Simulation summary

Q: What does PBEsol give for tetragonal BTO (space group P4mm) (under biaxial strain of +1.5% in the (001) plane) (remark: doubtful)?
A: The birefringence Δn (n$_e$ − n$_o$) is -0.077.
Measurements on unstrained BaTiO3 (P4mm) find a size of the birefringence of 0.064 (single crystal, at 600 nm).